Computed values

1. Cd₃Hg₂S₄Se in No. 160: Stillinger-Weber (force field) elastic tensor component C44 28.71 GPa, Poisson's ratio from the Hill-averaged bulk and shear moduli 0.282, polycrystalline P-wave velocity 4.123 km/s, polycrystalline transverse sound velocity 2.273 km/s, elastic-constant Debye temperature T_D 256.3 K
2. HfZr₂O₆ in No. 162: MACE-MPA-0+D3(BJ) (machine-learned potential) elastic tensor component C44 128.1 GPa, Poisson's ratio from the Hill-averaged bulk and shear moduli 0.294, polycrystalline P-wave velocity 7.016 km/s, polycrystalline transverse sound velocity 3.792 km/s, elastic-constant Debye temperature T_D 541.1 K
3. Zr3Ir2PdAl3 in P-62m: SevenNet-l3i5 (machine-learned potential) elastic tensor component C44 31.77 GPa, Poisson's ratio from the Hill-averaged bulk and shear moduli 0.420, polycrystalline P-wave velocity 4.618 km/s, polycrystalline transverse sound velocity 1.710 km/s, elastic-constant Debye temperature T_D 222.1 K
4. K₂CdO₂ in No. 139: PET-OMat-S (machine-learned potential) elastic tensor component C44 10.51 GPa, Poisson's ratio from the Hill-averaged bulk and shear moduli 0.274, polycrystalline P-wave velocity 3.728 km/s, polycrystalline transverse sound velocity 2.080 km/s, elastic-constant Debye temperature T_D 244.2 K
5. Mg₆TiO₈ in No. 225: PBEsol elastic tensor component C44 118.6 GPa, Poisson's ratio from the Hill-averaged bulk and shear moduli 0.208, polycrystalline P-wave velocity 8.810 km/s, polycrystalline transverse sound velocity 5.348 km/s, elastic-constant Debye temperature T_D 816.5 K
6. Mg2HgZnS4 in P3m1: PET-OMat-S (machine-learned potential) elastic tensor component C44 18.00 GPa, Poisson's ratio from the Hill-averaged bulk and shear moduli 0.339, polycrystalline P-wave velocity 4.589 km/s, polycrystalline transverse sound velocity 2.265 km/s, elastic-constant Debye temperature T_D 265.1 K
7. Sc2MnNiAu8 in I4/mmm: PET-OMat-S (machine-learned potential) elastic tensor component C44 35.65 GPa, Poisson's ratio from the Hill-averaged bulk and shear moduli 0.398, polycrystalline P-wave velocity 3.337 km/s, polycrystalline transverse sound velocity 1.372 km/s, elastic-constant Debye temperature T_D 177.8 K
8. BaCu₂B₂ in No. 139: MACE-MPA-0 (machine-learned potential) elastic tensor component C44 27.18 GPa, Poisson's ratio from the Hill-averaged bulk and shear moduli 0.320, polycrystalline P-wave velocity 4.294 km/s, polycrystalline transverse sound velocity 2.210 km/s, elastic-constant Debye temperature T_D 288.7 K
9. Cs4TlI5 in I4: PET-OMat-S (machine-learned potential) elastic tensor component C44 2.07 GPa, frequency of the highest optical mode at Γ in the computed cell 64.00 cm⁻¹, Poisson's ratio from the Hill-averaged bulk and shear moduli 0.297, polycrystalline P-wave velocity 1.830 km/s, polycrystalline transverse sound velocity 0.983 km/s, elastic-constant Debye temperature T_D 84.47 K
10. CaLaCdCu in No. 216: r2SCAN elastic tensor component C44 22.63 GPa, Poisson's ratio from the Hill-averaged bulk and shear moduli 0.308, polycrystalline P-wave velocity 3.620 km/s, polycrystalline transverse sound velocity 1.905 km/s, elastic-constant Debye temperature T_D 213.3 K
11. ScNiCoIn in No. 216: HSE06 elastic tensor component C44 85.27 GPa, maximum local spin moment 1.739 Bohr magnetons, Poisson's ratio from the Hill-averaged bulk and shear moduli 0.240, polycrystalline P-wave velocity 5.264 km/s, polycrystalline transverse sound velocity 3.077 km/s, elastic-constant Debye temperature T_D 406.3 K
12. Ta₃V₂CN₄ in No. 187: PET-OMat-S (machine-learned potential) elastic tensor component C44 167.0 GPa, Poisson's ratio from the Hill-averaged bulk and shear moduli 0.241, polycrystalline P-wave velocity 7.251 km/s, polycrystalline transverse sound velocity 4.236 km/s, elastic-constant Debye temperature T_D 644.7 K
13. CaMgBiH in No. 129: SevenNet-l3i5 (machine-learned potential) elastic tensor component C44 5.34 GPa, Poisson's ratio from the Hill-averaged bulk and shear moduli 0.374, polycrystalline P-wave velocity 2.975 km/s, polycrystalline transverse sound velocity 1.334 km/s, elastic-constant Debye temperature T_D 158.0 K
14. Sr2CaZn3 in P4/mmm: SevenNet-0 (machine-learned potential) elastic tensor component C44 13.09 GPa, Poisson's ratio from the Hill-averaged bulk and shear moduli 0.278, polycrystalline P-wave velocity 3.287 km/s, polycrystalline transverse sound velocity 1.823 km/s, elastic-constant Debye temperature T_D 198.0 K
15. ZrTiIr6 in P4/mmm: PET-MAD-S 1.6 (machine-learned potential) elastic tensor component C44 211.7 GPa, Poisson's ratio from the Hill-averaged bulk and shear moduli 0.228, polycrystalline P-wave velocity 5.098 km/s, polycrystalline transverse sound velocity 3.027 km/s, elastic-constant Debye temperature T_D 405.5 K
16. VMnFeSn in F-43m: optPBE-vdW elastic tensor component C44 91.43 GPa, Poisson's ratio from the Hill-averaged bulk and shear moduli 0.296, polycrystalline P-wave velocity 6.097 km/s, polycrystalline transverse sound velocity 3.281 km/s, elastic-constant Debye temperature T_D 458.7 K